compound  method  remark  standard deviation over samples of the +1/-1 transition level, between each charge's most stable site [eV]
interstitial hydrogen in amorphous indium silicon oxide (In:Si = 14:1)  r²SCAN  a learned potential made the glass; not checked against measurements; the RPA puts such levels lower in energy; some of its traps are shallow in r2SCAN, and may ionise in a larger cell  0.15